Calculations on a Ga atom (bonded to 5 O; to 4 O without the defect; 2.65 Å from the defect) at interstitial H (charge -1; as a hydroxyl; nearest metals Ga at 2.4 Å, Ga at 2.4 Å, Ga at 2.6 Å, Ga at 2.9 Å and Ga at 3.0 Å) in Ga-Zn-O in the amorphous phase (Ga:Zn at. ratio 2:1) with r²SCAN (remark: not checked against measurements; a learned potential made the glass; metals trap two of the electrons; includes a lasting rearrangement of the glass; without the cell's charged background, about 0.2 eV higher per unit of positive charge; with the core hole its sign may differ) yield an initial-state ΔBE(Ga 1s) vs. the Ga mean in the defect-free film of 0.03 eV and an initial-state chemical shift of the Ga 1s XPS binding energy from the same atom's defect-free value of -0.58 eV.

With r²SCAN, we obtain for a Ga atom (bonded to 4 O; 3.55 Å from the defect) at an O vacancy holding one H (charge -1; as H on metal; the missing O was bonded to 1 In and 2 Ga; nearest metals Ga at 1.8 Å, In at 2.4 Å, Ga at 2.8 Å, In at 3.4 Å and Ga at 3.5 Å) in amorphous In-Ga-Zn oxide (In:Ga:Zn = 3:2:1) (remark: not checked against measurements; a learned potential made the glass; it may ionize in a larger cell; metals trap two of the electrons, and in HSE06 such forms are almost never as stable as charge +1; without the cell's charged background, about 0.2 eV higher per unit of positive charge; with the core hole its sign may differ) an initial-state ΔBE(Ga 1s) vs. the Ga mean in the defect-free film of -0.10 eV and an initial-state chemical shift of the Ga 1s XPS binding energy from the same atom's defect-free value of -0.03 eV.

With r²SCAN, we obtain for a Ga atom (with a share of the trapped electrons; neighbours O at 1.92, 1.94 and 1.97 Å; nearest metal Ga at 2.48 Å; 1.56 Å from the defect) at an O vacancy with one H 2.9 Å away (charge -1; as H on metal; the missing O was bonded to 3 Ga; the metals nearest to the vacant site are Ga at 1.6 Å, Ga at 1.6 Å, Ga at 2.1 Å, Ga at 3.4 Å and Ga at 3.4 Å) in Ga-Zn-O in the amorphous phase (Ga:Zn at. ratio 5:1) (remark: not checked against measurements; a learned potential made the glass; metals trap two of the electrons; without the cell's charged background, about 0.2 eV higher per unit of positive charge; with the core hole its sign may differ) an initial-state ΔBE(Ga 1s) vs. the Ga mean in the defect-free film of -0.12 eV and an initial-state chemical shift of the Ga 1s XPS binding energy from the same atom's defect-free value of -0.13 eV.

With r²SCAN, we obtain for a Ga atom (bonded to 4 O; 2.39 Å from the defect) at interstitial H (charge +1; as a hydroxyl; nearest metals Ga at 2.4 Å, Ga at 2.5 Å, Ga at 2.5 Å, Ga at 2.6 Å and Ga at 3.0 Å) in Ga2O3 in the amorphous phase (remark: not checked against measurements; a learned potential made the glass; without the cell's charged background, about 0.2 eV higher per unit of positive charge; with the core hole its sign may differ) an initial-state ΔBE(Ga 1s) vs. the Ga mean in the defect-free film of 0.23 eV and an initial-state chemical shift of the Ga 1s XPS binding energy from the same atom's defect-free value of 0.28 eV.

Calculations on a Ga atom (bonded to 5 O; 3.39 Å from the defect) at interstitial H (charge -1; as a hydroxyl; nearest metals Ga at 2.3 Å, Ga at 2.6 Å, In at 2.7 Å, Ga at 2.8 Å and Ga at 3.1 Å) in In-Ga-O in the amorphous phase (In:Ga at. ratio 1:5) with r²SCAN (remark: not checked against measurements; a learned potential made the glass; metals trap two of the electrons, and in HSE06 such forms are almost never as stable as charge +1; without the cell's charged background, about 0.2 eV higher per unit of positive charge; with the core hole its sign may differ) yield an initial-state ΔBE(Ga 1s) vs. the Ga mean in the defect-free film of 0.09 eV and an initial-state chemical shift of the Ga 1s XPS binding energy from the same atom's defect-free value of 0.19 eV.

With r²SCAN, we obtain for a Ga atom (bonded to 4 O; 3.92 Å from the defect) at interstitial H (charge -1; as a hydroxyl; nearest metals Zn at 2.6 Å, Zn at 2.7 Å, In at 3.0 Å, Ga at 3.5 Å and In at 3.8 Å) in underdense amorphous InGaZnO4 of density 4.75 g/cm³ (remark: not checked against measurements; a learned potential made the glass; the structure isn't a minimum in HSE06; metals trap two of the electrons, and in HSE06 such forms are almost never as stable as charge +1; includes a lasting rearrangement of the glass; without the cell's charged background, about 0.2 eV higher per unit of positive charge; with the core hole its sign may differ) an initial-state ΔBE(Ga 1s) vs. the Ga mean in the defect-free film of 0.04 eV and an initial-state chemical shift of the Ga 1s XPS binding energy from the same atom's defect-free value of 0.04 eV.

Calculations on a Ga atom (bonded to 4 O; 3.72 Å from the defect) at an O vacancy (charge 0; the missing O was bonded to 2 In and 1 Ga; nearest metals Ga at 1.4 Å, In at 2.1 Å, In at 2.5 Å, Ga at 2.9 Å and Ga at 3.3 Å) in amorphous In-Ga oxide (In:Ga = 1:2) with r²SCAN (remark: not checked against measurements; a learned potential made the glass; with the core hole its sign may differ) yield an initial-state ΔBE(Ga 1s) vs. the Ga mean in the defect-free film of 0.04 eV and an initial-state chemical shift of the Ga 1s XPS binding energy from the same atom's defect-free value of 0.05 eV.

With r²SCAN, we obtain for a Ga atom (bonded to 5 O; 3.75 Å from the defect) at an O vacancy with one H 2.5 Å away (charge -1; as H on metal; the missing O was bonded to 1 Ga and 2 Zn; the metals nearest to the vacant site are Ga at 1.6 Å, Zn at 1.7 Å, Zn at 2.2 Å, Ga at 2.9 Å and Ga at 3.3 Å) in Ga-Zn-O in the amorphous phase (Ga:Zn at. ratio 1:1) (remark: not checked against measurements; a learned potential made the glass; metals trap two of the electrons; without the cell's charged background, about 0.2 eV higher per unit of positive charge; with the core hole its sign may differ) an initial-state ΔBE(Ga 1s) vs. the Ga mean in the defect-free film of 0.03 eV and an initial-state chemical shift of the Ga 1s XPS binding energy from the same atom's defect-free value of -0.13 eV.

Calculations on a Ga atom (bonded to 4 O; 2.43 Å from the defect) at an O vacancy holding two H (charge +2; as one H on metal and a hydroxyl; the missing O was bonded to 1 Ga and 3 Zn; nearest metals Zn at 1.8 Å, Zn at 1.9 Å, Ga at 2.2 Å, Zn at 2.9 Å and Ga at 3.3 Å) in amorphous In-Ga-Zn oxide (In:Ga:Zn = 1:3:2) with r²SCAN (remark: not checked against measurements; a learned potential made the glass; without the cell's charged background, about 0.2 eV higher per unit of positive charge; with the core hole its sign may differ) yield an initial-state ΔBE(Ga 1s) vs. the Ga mean in the defect-free film of 0.01 eV and an initial-state chemical shift of the Ga 1s XPS binding energy from the same atom's defect-free value of 0.03 eV.

Calculations on a Ga atom (bonded to 4 O; 3.28 Å from the defect) at an O vacancy (charge +2; the missing O was bonded to 1 Ga and 2 Zn; nearest metals Zn at 2.4 Å, Zn at 2.5 Å, Ga at 3.0 Å, Zn at 3.1 Å and Ga at 3.3 Å) in amorphous In-Ga-Zn oxide (In:Ga:Zn = 1:1:2) with r²SCAN (remark: not checked against measurements; a learned potential made the glass; without the cell's charged background, about 0.2 eV higher per unit of positive charge; with the core hole its sign may differ) yield an initial-state ΔBE(Ga 1s) vs. the Ga mean in the defect-free film of -0.14 eV and an initial-state chemical shift of the Ga 1s XPS binding energy from the same atom's defect-free value of -0.14 eV.

With r²SCAN, we obtain for a Ga atom (bonded to 4 O and 1 H; to 4 O without the defect; 1.77 Å from the defect) at interstitial H (charge -1; as H on metal; nearest metals Ga at 1.6 Å, Ga at 1.8 Å, Ga at 2.8 Å, In at 3.0 Å and Ga at 3.2 Å) in amorphous In-Ga-Zn oxide (In:Ga:Zn = 1:2:1) (remark: not checked against measurements; a learned potential made the glass; usually not the lowest form at this charge; without the cell's charged background, about 0.2 eV higher per unit of positive charge; with the core hole its sign may differ) an initial-state ΔBE(Ga 1s) vs. the Ga mean in the defect-free film of -0.17 eV and an initial-state chemical shift of the Ga 1s XPS binding energy from the same atom's defect-free value of -0.10 eV.

With r²SCAN, we obtain for a Ga atom (bonded to 6 O; 2.46 Å from the defect) at interstitial H (charge +1; as a hydroxyl; nearest metals Ga at 2.5 Å, In at 2.5 Å, Ga at 2.7 Å, In at 2.7 Å and Ga at 3.0 Å) in In-Ga-O in the amorphous phase (In:Ga at. ratio 3:1) (remark: not checked against measurements; a learned potential made the glass; includes a lasting rearrangement of the glass; without the cell's charged background, about 0.2 eV higher per unit of positive charge; with the core hole its sign may differ) an initial-state ΔBE(Ga 1s) vs. the Ga mean in the defect-free film of -0.11 eV and an initial-state chemical shift of the Ga 1s XPS binding energy from the same atom's defect-free value of -0.13 eV.

With r²SCAN, we obtain for a Ga atom (bonded to 4 O; 3.33 Å from the defect) at interstitial H (charge -1; as H on metal; nearest metals Zn at 1.7 Å, In at 1.9 Å, Zn at 2.6 Å, In at 3.2 Å and In at 3.3 Å) in amorphous indium gallium zinc oxide with an atomic ratio of In:Ga:Zn = 5:1:3 (remark: not checked against measurements; a learned potential made the glass; usually not the lowest form at this charge; includes a lasting rearrangement of the glass; without the cell's charged background, about 0.2 eV higher per unit of positive charge; with the core hole its sign may differ) an initial-state ΔBE(Ga 1s) vs. the Ga mean in the defect-free film of -0.30 eV and an initial-state chemical shift of the Ga 1s XPS binding energy from the same atom's defect-free value of -0.12 eV.

With r²SCAN, we obtain for a Ga atom (bonded to 5 O; 2.37 Å from the defect) at an O vacancy holding two H (charge +2; as one H on metal and a hydroxyl; the missing O was bonded to 1 In and 2 Ga; nearest metals Ga at 1.8 Å, Ga at 2.0 Å, In at 2.6 Å, In at 3.3 Å and In at 3.3 Å) in In-Ga-O in the amorphous phase (In:Ga at. ratio 2:1) (remark: not checked against measurements; a learned potential made the glass; includes a lasting rearrangement of the glass; without the cell's charged background, about 0.2 eV higher per unit of positive charge; with the core hole its sign may differ) an initial-state ΔBE(Ga 1s) vs. the Ga mean in the defect-free film of 0.45 eV and an initial-state chemical shift of the Ga 1s XPS binding energy from the same atom's defect-free value of 0.41 eV.

With r²SCAN, we obtain for a Ga atom (bonded to 5 O; 3.82 Å from the defect) at an O vacancy holding one H (charge -1; as H on metal; the missing O was bonded to 1 In and 2 Ga; nearest metals Ga at 1.6 Å, Ga at 1.6 Å, In at 2.3 Å, In at 3.4 Å and Ga at 3.6 Å) in In-Ga-O in the amorphous phase (In:Ga at. ratio 1:1) (remark: not checked against measurements; a learned potential made the glass; metals trap two of the electrons, and in HSE06 such forms are almost never as stable as charge +1; without the cell's charged background, about 0.2 eV higher per unit of positive charge; with the core hole its sign may differ) an initial-state ΔBE(Ga 1s) vs. the Ga mean in the defect-free film of -0.27 eV and an initial-state chemical shift of the Ga 1s XPS binding energy from the same atom's defect-free value of -0.08 eV.

With r²SCAN, we obtain for a Ga atom (bonded to 4 O; 2.61 Å from the defect) at interstitial H (charge -1; as a hydroxyl; nearest metals Zn at 2.4 Å, In at 2.6 Å, Ga at 2.6 Å, In at 2.7 Å and In at 2.9 Å) in amorphous indium gallium zinc oxide with an atomic ratio of In:Ga:Zn = 3:1:1 (remark: not checked against measurements; a learned potential made the glass; metals trap two of the electrons, and in HSE06 such forms are almost never as stable as charge +1; includes a lasting rearrangement of the glass; without the cell's charged background, about 0.2 eV higher per unit of positive charge; with the core hole its sign may differ) an initial-state ΔBE(Ga 1s) vs. the Ga mean in the defect-free film of -0.16 eV and an initial-state chemical shift of the Ga 1s XPS binding energy from the same atom's defect-free value of 0.13 eV.

Calculations on a Ga atom (bonded to 4 O; 3.74 Å from the defect) at interstitial H (charge +1; as a hydroxyl; nearest metals Zn at 2.4 Å, Zn at 2.4 Å, Zn at 2.6 Å, Ga at 2.8 Å and Zn at 2.8 Å) in amorphous In-Ga-Zn oxide (In:Ga:Zn = 1:3:6) with r²SCAN (remark: not checked against measurements; a learned potential made the glass; includes a lasting rearrangement of the glass; without the cell's charged background, about 0.2 eV higher per unit of positive charge; with the core hole its sign may differ) yield an initial-state ΔBE(Ga 1s) vs. the Ga mean in the defect-free film of -0.24 eV and an initial-state chemical shift of the Ga 1s XPS binding energy from the same atom's defect-free value of -0.32 eV.